{"compound": "α-cristobalite SiO2 (101) with a trimethylsiloxy grafting density of 2.4 nm⁻² and a surface OH density of 2.4 nm⁻²", "system": "Cl atom (bonded to Ta; Cl-Ta 2.26 Å) of intact adsorbed TaCl5, coverage = 0.61/nm2", "method": "PBEsol ΔSCF on r2SCAN+rVV10 geometries", "remark": "not checked against measurements; one of several forms of this termination", "Cl 2p3/2 CLS relative to gas-phase TaCl5 (Cl bonded to Ta, averaged over 5 atoms) [eV]": -1.38}
{"compound": "aminated m-HfO2(001) (3.8 μ-NH2 nm⁻², 3.8 μ-OH nm⁻²)", "system": "surface N atom (bonded to 2 H and Hf, and to O of the adsorbate; donating an H bond to O; 0.8 Å above the adsorbate-free surface's top heavy atom) beside intact adsorbed O3, coverage = 0.95/nm2", "method": "r2SCAN on r2SCAN+rVV10 geometries", "remark": "the surface is metastable, as it has a lower form; at best metastable, as a reacted form is lower; a bond of the surface opens", "initial-state Bader charge of N (no core hole) [e]": -0.76, "Q_Bader of N (final state, incl. core-hole charge) [e]": -0.90}
{"compound": "short-circuited Ir(111)/Hf0.5Zr0.5O2(111)/Ir(111) capacitor with the film in the ferroelectric Pca2_1 phase", "system": "6 cation planes thick, ordered alloy, fcc Ir strained to fit the film, abrupt single-domain model, polarization counted from cubic fluorite, with 1/2 O added and 1/2 H added for each outermost cation at its top interface, polarized toward the top interface", "method": "TASK on r2SCAN+rVV10 geometries", "remark": "not checked against measurements", "through-thickness electric field in the film (positive along P, negative against it) [MV/cm]": 5.2}
{"compound": "pre-reactive complex of the abstraction Al(CH3)3 + O → Al(CH2)(CH3)2 + OH in the gas phase", "system": "multiplicity = 3", "method": "PW6B95-D3(BJ)//ωB97X-D3(BJ)", "remark": "not checked against measurements", "enthalpy at 298 K with respect to the infinitely separated reactants [kJ mol⁻¹]": -164.2}
{"compound": "adsorbed Al(CH3)F2 on Rh(100)", "method": "rev-vdW-DF2", "remark": "some starts fell apart, so it may be short-lived", "d(Al_ads–Rh_surf), shortest [Å]": 2.53, "d(F_ads–Rh_surf), shortest [Å]": 2.32, "Al–C bond distance in the adsorbate [Å]": 1.96, "C–H bond distance in the adsorbate [Å]": 1.10, "Al–F bond distance in the adsorbate [Å]": 1.74}
{"compound": "layered hexagonal (held flat) GaN with Mg on 16.7% of the cation sites and Zr on 16.7% of the cation sites", "system": "clamped to the wurtzite phase's (0001) plane at 0% biaxial strain, one quasi-random Ga32Mg8Zr8N48 cell", "method": "r2SCAN", "remark": "the same calculation in HSE06 missed its lab check", "calculated E_g (counting any defect levels) [eV]": 1.84}
{"compound": "Ge(100)-2×1 surface saturated with H–Ge–Ge–OH dimers, all oriented the same way within a row", "system": "C atom (in C4H10AlO; bonded to 3 H and C; one of 2 alike) of the adsorbed product of the step O-H* + AlMe2(OiPr) → O-AlMe(OiPr)* + CH4, coverage = 0.78/nm2", "method": "r2SCAN on r2SCAN+rVV10 geometries", "remark": "the product may have lower forms", "initial-state Bader charge of C (no core hole) [e]": 0.16, "Q_Bader of C (final state, incl. core-hole charge) [e]": -1.07, "extra electrons in the adsorbate's Bader volumes with the core hole relative to the ground state (overestimate of charge transfer)": 0.08}
{"compound": "α-Al2O3", "system": "Ni in an interstitial position, overall spin moment 0 μB when the defect charge is 0, 1 μB when it is -1", "method": "HISS", "remark": "one charge is never the lowest (negative U); this method missed its lab check", "acceptor ionization energy (0/-1) [eV]": 8.95, "E_CBM - E(0/-1) [eV]": 0.49}
{"compound": "Si(100)-2×1 surface saturated with H–Si–Si–OH dimers, all oriented the same way within a row", "system": "surface Si atom (bonded to O and 2 Si, and to O of the adsorbate; 1.4 Å below the adsorbate-free surface's top heavy atom) beside reacted HCHO (inserted into a surface Si-Si bond), coverage = 0.85/nm2", "method": "r2SCAN+rVV10", "remark": "the surface is metastable, as it has a lower form; other products may be lower", "d_Si-O [Å]": 1.65, "minimum bond distance r_min(Si–Si) [Å]": 2.34, "longest Si–Si bond length [Å]": 2.37, "silicon–oxygen bond distance to the adsorbate [Å]": 1.64}
{"compound": "Ir in place of one Pt atom in the top plane of the Pt(111) surface", "method": "BEEF-vdW on rescaled rev-vdW-DF2 geometries", "remark": "the same calculation in rev-vdW-DF2 missed its lab check on pure metals", "E_sub (Ir replacing Pt, solid Ir and Pt as references) [eV]": 0.66, "segregation energy relative to the equivalent site 4.6 Å below the surface (negative if this site is favored) [eV]": 0.42}
{"compound": "amorphous La2O3 with one added Sn atom", "system": "q = +3, midgap Fermi level, mean over the most stable site in each supercell", "method": "PBEsol on r2SCAN geometries", "remark": "not checked against measurements; a learned potential made the glass; an electronic state is unsure; the glass settled further in some cells; this method may prefer other sites", "solution energy with bulk tin as the reference state [eV]": 0.71, "solution energy referenced to the isolated Sn atom [eV]": -2.86}
{"compound": "amorphous In-Ga-Zn oxide (In:Ga:Zn = 3:2:1)", "system": "O atom (bonded to 1 In and 3 Ga; 2.81 Å from the defect) at an O vacancy holding one H (charge -1; as H on metal; the missing O was bonded to 2 In and 2 Ga; nearest metals Ga at 1.6 Å, Ga at 1.7 Å, In at 2.5 Å, In at 2.9 Å and In at 3.5 Å)", "method": "r2SCAN", "remark": "not checked against measurements; a learned potential made the glass; metals trap two of the electrons, and in HSE06 such forms are almost never as stable as charge +1; includes a lasting rearrangement of the glass; without the cell's charged background, about 0.2 eV higher per unit of positive charge; with the core hole its sign may differ", "initial-state O 1s core-level binding energy shift relative to the O average in the defect-free film [eV]": 0.53, "defect-induced initial-state shift in the O 1s binding energy of the same atom [eV]": 0.00}